| Compound | System | Method | Remark | Isotropic ⁶⁹Ga hyperfine coupling [MHz] | Principal ⁶⁹Ga hyperfine value (smallest in size) [MHz] | Principal ⁶⁹Ga hyperfine value (middle in size) [MHz] | Principal ⁶⁹Ga hyperfine value (largest in size) [MHz] |
|---|---|---|---|---|---|---|---|
| amorphous Ga-Zn oxide (Ga:Zn = 5:1) | Ga atom (neighbours O at 1.85, 1.88, 1.98 and 2.16 Å; H at 1.62 Å; nearest metal Ga at 2.83 Å; 1.62 Å from the defect) at an O vacancy holding one H (charge 0; as H on metal; the missing O was bonded to 3 Ga and 1 Zn; nearest metals Ga at 1.6 Å, Ga at 1.9 Å, Ga at 2.0 Å, Zn at 2.6 Å and Ga at 3.5 Å) | r2SCAN | not checked against measurements; a learned potential made the glass; this method's Ga and In couplings were 30 to 70% too small in two measured radicals; the isotropic part lacks core polarization; this form is never the stable one in HSE06 | 438 | 417 | 418 | 479 |